According to r2SCAN+rVV10, ordered PdTe1.5Se0.5 [C2/m] has an Im ε_inter at ħω = 3 eV of 8.4 and an Im ε_inter at ħω = 5 eV of 3.8.
At the DFT (r2SCAN) level, Y4Ru3Ga [P4/mmm] shows an Im ε_inter at ħω = 0.5 eV of 50, an Im ε_inter at ħω = 0.75 eV of 30, an Im ε_inter at ħω = 1 eV of 27, an Im ε_inter at ħω = 1.25 eV of 24, an Im ε_inter at ħω = 1.5 eV of 19 and an Im ε_inter at ħω = 2 eV of 15.
According to r2SCAN+rVV10, SrPdBi3 [Pmn21] has an Im ε_inter at ħω = 3 eV of 12 and an Im ε_inter at ħω = 5 eV of 6.7.
According to DFT (r2SCAN), YTaCo [P4/nmm] has an Im ε_inter at ħω = 0.5 eV of 24, an Im ε_inter at ħω = 0.75 eV of 15, an Im ε_inter at ħω = 1 eV of 12, an Im ε_inter at ħω = 1.25 eV of 18, an Im ε_inter at ħω = 1.5 eV of 24 and an Im ε_inter at ħω = 2 eV of 20.